Simulation summary

Ge3La2Ni4Si (Amm2, orthorhombic)
functional: revPBE
remark: doubtful: it includes the strain energy of another functional's geometry
E_mix (ref. LaNi2Ge2 and LaNi2Si2, both I4/mmm): -2.302 meV/atom